First-principles data

* CsRbH4P2O8 (space group Pm): DFT-r2SCAN (remark: doubtful: it includes the strain energy of another functional's geometry) energy of mixing from CsH2PO4 and RbH2PO4 in the P21/m structure 2.393 meV/atom